Computed values

DFT-PBEsol run on RuCoNi2 (space group R-3m), (10-10) slab, t_film = 6.6 Å finished: surface energy = 2.72 J/m2
MACE-MPA-0 (machine-learned potential) run on Ga3Al2As2Sb3 (space group I-4m2), (100) surface, 8.4 Å film (remark: doubtful: the cells may differ in a second way, such as a distortion that only some of them made, so their differences needn't come from the stated change) finished: surface energy = 0.48 J/m2
DFT-r2SCAN run on AuAg8 (space group I4/mmm), (100) slab, t_film = 12.9 Å finished: surface energy = 1.07 J/m2
MACE-MPA-0 (machine-learned potential) run on Hf5Rh4Zn (space group P4/mmm), (101) slab, t_film = 12.9 Å finished: surface energy = 1.86 J/m2